{"compound": "MoO2Br2* → MoOBr2* + O* on Mo(110) already carrying 10.7 × 10¹⁴ NH/cm²", "system": "lateral cell area: 1.12 nm²", "method": "rev-vdW-DF2", "remark": "the barrier may be far too high, as the path may not begin at the reactant's lowest pose; the layer rearranges into a higher form than its reference, and a lower one may exist", "Mo-O bond length in the transition state (breaking bond) [angstrom]": 2.87, "magnitude of the imaginary vibrational wavenumber at the saddle point, slab kept rigid [1/cm]": 79, "net Bader charge on the adsorbate in the activated complex [e]": -2.09, "ΔZPE‡ (forward) [eV]": -0.02}